Simulation summary

Zn₃SeTe₂ (P3m1, No. 156) by r²SCAN0 → calculated widest DOS gap near the Fermi level E_F 2.585 eV, calculated E_LUMO − E_HOMO 2.585 eV
ordered ZnS₀.₅Se₀.₅ (C222, No. 21), (110) biaxial strain ε = +0.75% (a {100} plane of the underlying cubic structure) by GGA-PBE → calculated widest DOS gap near the Fermi level E_F 1.423 eV, calculated E_LUMO − E_HOMO 1.423 eV
ScZnAlO₄ (R3m, No. 160), Va_O× defect (next to 1 Al and 3 Sc), -3% biaxial strain in the (0001) plane of the ordered structure, 28-atom supercell by HSE06+D3(BJ) → calculated widest DOS gap near the Fermi level E_F 2.880 eV, calculated E_LUMO − E_HOMO 1.723 eV
zinc blende InP by LDA → calculated widest DOS gap near the Fermi level E_F 0.212 eV, calculated E_LUMO − E_HOMO 0.212 eV [measured: band gap 1.35 eV (sphalerite, at Γ)]
ordered Ge₂.₅Si₀.₅N₄ (F4̄3m, No. 216) by mBJ → calculated widest DOS gap near the Fermi level E_F 3.369 eV, calculated E_LUMO − E_HOMO 3.369 eV
Hf₄Ti₂SiGeO₁₆ (P4̄m2, No. 115) by PBE0 → calculated widest DOS gap near the Fermi level E_F 6.404 eV, calculated E_LUMO − E_HOMO 6.404 eV
LuScSi₂O₇ (C2, No. 5), N_O defect (site 3 of 4), on 1 of 21 sublattice sites by GGA-PBE → calculated widest DOS gap near the Fermi level E_F 3.173 eV, calculated E_LUMO − E_HOMO 1.023 eV
Bi₂O₂BrCl (Imma, No. 74) by LDA → calculated widest DOS gap near the Fermi level E_F 2.067 eV, calculated E_LUMO − E_HOMO 2.067 eV
HfZrTi₂O₈ (P2, No. 3), Hf_Ti× defect (site 2 of 2), 24-atom supercell by HSE03 → calculated widest DOS gap near the Fermi level E_F 4.697 eV, calculated E_LUMO − E_HOMO 4.697 eV
rhombohedral KNbO₃ (R3m, No. 160) by r²SCAN → calculated widest DOS gap near the Fermi level E_F 2.710 eV, calculated E_LUMO − E_HOMO 2.710 eV
MgZnO2 (P3m1) by LDA → calculated widest DOS gap near the Fermi level E_F 1.741 eV, calculated E_LUMO − E_HOMO 1.741 eV [measured: Mg0.5Zn0.5O (alloy): band gap 4.5 eV (film)]
Si₂CO₆ (C2, No. 5) by LAK → calculated widest DOS gap near the Fermi level E_F 7.106 eV, calculated E_LUMO − E_HOMO 7.106 eV
Pb₄S₂SeTe (P1̄, No. 2) by GGA-PBEsol → calculated widest DOS gap near the Fermi level E_F 0.247 eV, calculated E_LUMO − E_HOMO 0.247 eV
InAl₂Sb₂As (P3m1, No. 156), S_Sb defect (next to 4 Al), on 1 of 8 sublattice sites by GGA-PBEsol → calculated widest DOS gap near the Fermi level E_F 0.236 eV, calculated E_LUMO − E_HOMO 0.000 eV
Hf₃Ti₃N₄O₆ (Amm2, No. 38) by PBE+U → calculated widest DOS gap near the Fermi level E_F 2.304 eV, calculated E_LUMO − E_HOMO 2.304 eV
GeSiO4 (I41md), Sn substituting for Ge, 1 in 6 by HSE06@PBE → calculated widest DOS gap near the Fermi level E_F 5.132 eV, calculated E_LUMO − E_HOMO 5.132 eV